r²SCAN predicts that Hf2MoGe2 [P4/mbm] has a lattice parameter a of 6.770 Å, a unit-cell edge length c of 3.774 Å, a mass density of 11.49 g/cc, an average nearest-neighbour interatomic distance of 2.600 Å and a mean Hf–neighbor distance (6 nearest neighbors) of 2.759 Å.
r²SCAN predicts that N₃Sc₂Zr [P3̄m1] has a lattice parameter a of 3.200 Å, a unit-cell edge length c of 7.844 Å, a mass density of 5.327 g/cc, an average nearest-neighbour interatomic distance of 2.256 Å and a smallest interatomic separation of 2.246 Å.